Calculated properties

MACE-MPA-0+D3(BJ) (machine-learned potential) gives PtZr2S3Se3 (space group R3, No. 146) an elastic constant C44 of 8.56 GPa and a Poisson's ratio (Hill average) of 0.355.

PBEsol predicts that BeZn4S3Se2 (space group I-4m2, No. 119) has an electron effective mass of 0.17 m_e.